Calculated properties

Compound	Symmetry	System	Functional	Remark	Result
RuNbO4	Cmmm	-	DFT-PBE	-	density of states within about 0.2 eV of the Fermi energy 0.731 states/eV per atom
Ag5CuIn2	Pmm2	+5.4% shear strain between [100] and [001]	DFT (LDA)	-	density of states within about 0.2 eV of the Fermi energy 0.334 states/eV per atom
Ti2WSi2Ge4	C2	+2.4% uniaxial strain along [010]	optB88-vdW	-	density of states within about 0.2 eV of the Fermi energy 0.315 states/eV per atom
InSbNAs	P3m1	on the lattice of InGaNAs	DFT-r2SCAN	-	density of states within about 0.2 eV of the Fermi energy 0.271 states/eV per atom
ThCu2H2	P6/mmm, #191	-	DFT-r2SCAN	-	density of states within about 0.2 eV of the Fermi energy 0.464 states/eV per atom
SnInAg<sub>2</sub>	P3m1, no. 156	-2% biaxial strain in the (0001) plane	DFT-PBEsol	doubtful	density of states within about 0.2 eV of the Fermi energy 0.316 states/eV per atom
GaCsOSe	Pmm2, no. 25	-	PW91	-	density of states within about 0.2 eV of the Fermi energy 0.204 states/eV per atom; Fermi velocity averaged over the Fermi surface 3.358 10⁵ m/s
TiGeSi	F222	-	r²SCAN+rVV10	-	density of states within about 0.2 eV of the Fermi energy 0.340 states/eV per atom
beta-molybdenum digermanide	I4/mmm, no. 139	+3.6% shear strain between [100] and [001]	r²SCAN+rVV10	-	density of states within about 0.2 eV of the Fermi energy 0.165 states/eV per atom; Fermi velocity averaged over the Fermi surface 4.232 10⁵ m/s
PdCo<sub>3</sub>Te<sub>4</sub>	P2/m, no. 10	-3.6% biaxial strain in the (100) plane	DFT (LDA)	doubtful	density of states within about 0.2 eV of the Fermi energy 0.961 states/eV per atom
MoTiSnSe<sub>6</sub>	Cm, no. 8	on the lattice of SnTiMoS6	rev-vdW-DF2	doubtful	density of states within about 0.2 eV of the Fermi energy 0.439 states/eV per atom
SnWS<sub>2</sub>Se<sub>2</sub>	P-6m2, no. 187	on the lattice of WVS2Se2	PBE+D3(BJ)	-	density of states within about 0.2 eV of the Fermi energy 0.116 states/eV per atom
cobalt(II) selenide	P6<sub>3</sub>/mmc, no. 194	-	DFT-PBE	-	density of states within about 0.2 eV of the Fermi energy 0.908 states/eV per atom; Fermi velocity averaged over the Fermi surface 3.417 10⁵ m/s
NiPtCoW	Pmmm, no. 47	-0.8% biaxial strain in the (001) plane	DFT-PBEsol	-	density of states within about 0.2 eV of the Fermi energy 1.296 states/eV per atom; Fermi velocity averaged over the Fermi surface 2.276 10⁵ m/s; energy relative to the unstrained structure 2.160 meV atom⁻¹; average in-plane normal stress (+ tensile, − compressive) -3.485 GPa
Pt<sub>4</sub>MoTi	F-43m, no. 216	-	DFT-PBEsol	-	density of states within about 0.2 eV of the Fermi energy 1.052 states/eV per atom; spin polarization near the Fermi level -9.61 %; largest local spin magnetic moment μ<sub>spin</sub> 0.747 μ_B
Nb<sub>2</sub>ZrHf<sub>2</sub>N<sub>5</sub>	R-3m, no. 166	-2% biaxial strain in the (0001) plane	DFT-PBE	-	density of states within about 0.2 eV of the Fermi energy 0.345 states/eV per atom; average in-plane normal stress (+ tensile, − compressive) -10.00 GPa
Ga4NAs3	Cmmm	at 8 GPa	DFT (LDA)	-	density of states within about 0.2 eV of the Fermi energy 0.335 states/eV per atom
L1₁-ordered CuPt	-	-	WC	doubtful	density of states within about 0.2 eV of the Fermi energy 0.405 states/eV per atom
SbVBi<sub>2</sub>I<sub>2</sub>	P-6m2, no. 187	on the lattice of SbTaBi2I2	LAK	-	density of states within about 0.2 eV of the Fermi energy 0.656 states/eV per atom; spin polarization near the Fermi level -3.23 %; largest local spin magnetic moment μ<sub>spin</sub> 2.482 μ_B
NiFe<sub>3</sub>B<sub>2</sub>	Fmm2, no. 42	+2.25% shear strain between [001] and [100]	AM05	-	density of states within about 0.2 eV of the Fermi energy 0.740 states/eV per atom; spin polarization near the Fermi level -19.13 %; largest local spin magnetic moment μ<sub>spin</sub> 1.999 μ_B
V<sub>2</sub>ZrTaSi<sub>4</sub>	Pmm2, no. 25	-	DFT-r2SCAN	-	density of states within about 0.2 eV of the Fermi energy 0.600 states/eV per atom
MnP-type nickel germanide	-	-3% biaxial strain in the (010) plane	DFT (LDA)	-	density of states within about 0.2 eV of the Fermi energy 0.301 states/eV per atom
Nb	Im-3m	-	PBE+rVV10L	-	density of states within about 0.2 eV of the Fermi energy 1.555 states/eV per atom; Fermi velocity averaged over the Fermi surface 5.489 10⁵ m/s
CdCuO2	R3m	+1% uniaxial strain along [0001], other dimensions held	SCAN	-	density of states within about 0.2 eV of the Fermi energy 0.567 states/eV per atom; Fermi velocity averaged over the Fermi surface 1.769 10⁵ m/s; spin polarization near the Fermi level -93.56 %; largest local spin magnetic moment μ<sub>spin</sub> 0.622 μ_B